Simulation summary

Ga2GeO5 (space group C2/c); r²SCAN; formation energy per atom -1.96 eV atom⁻¹
wurtzite aluminium phosphide (space group P6$_3$mc); r2SCAN+rVV10; formation energy per atom -0.72 eV atom⁻¹; vs measured: AlP (zincblende, F-43m): formation enthalpy = -164.4 kJ/mol (298.15 K)
BiCoGeO5 (space group Pbam); r2SCAN+U+rVV10; formation energy per atom -1.39 eV atom⁻¹
SnBi$_2$Te$_5$ (space group P$\bar{3}$m1); r2SCAN+rVV10; formation energy per atom -0.23 eV atom⁻¹
L12 PdFe$_3$; r²SCAN; formation energy per atom 0.02 eV atom⁻¹
Cu$_2$Bi$_2$O$_5$ (space group Pbcn); r2SCAN+rVV10; formation energy per atom -1.08 eV atom⁻¹
MnGa2Si3 (space group Cmmm); r²SCAN; formation energy per atom -0.05 eV atom⁻¹
YMo2N3 (space group P-3); r²SCAN; formation energy per atom -1.02 eV atom⁻¹
Sn$_2$O (space group P4$_2$/mcm); r2SCAN+rVV10; formation energy per atom -0.77 eV atom⁻¹
bismuth trisulfide (Bi$_2$S$_3$) (space group R$\bar{3}$m), spin-restricted; r2SCAN+rVV10; formation energy per atom -0.42 eV atom⁻¹; vs measured: Bi2S3 (bismuthinite, Pnma): formation enthalpy = -143.1 kJ/mol
Rh$_2$Mg$_3$Sb$_4$ (space group P$\bar{3}$m1); r2SCAN+rVV10; formation energy per atom -0.31 eV atom⁻¹
Li2Ca9Ni2Pd5N4 (space group Pmm2); r²SCAN; formation energy per atom -0.69 eV atom⁻¹